{"formula": "MnFe2Si", "sg": "Fm-3m", "case": "-0.75% uniaxial strain along [001]", "xc": "DFT-PBEsol", "lowest optical phonon frequency at Γ (imaginary shown as negative) [1/cm]": 248.8}
{"formula": "monoclinic Rb2GeF2Cl4", "sg": "C2/m", "xc": "AM05", "lowest optical phonon frequency at Γ (imaginary shown as negative) [1/cm]": -38.32}
{"formula": "InNbO4", "sg": "Cmcm", "xc": "DFT-PBEsol", "lowest optical phonon frequency at Γ (imaginary shown as negative) [1/cm]": 104.5, "orientationally averaged electronic relative permittivity εr,∞": 3.904, "direction-averaged n(0)": 1.976}
{"formula": "monoclinic Gd2Si2O7", "sg": "C2/m", "xc": "rigid-ion Morse (force field)", "lowest optical phonon frequency at Γ (imaginary shown as negative) [1/cm]": 92.55}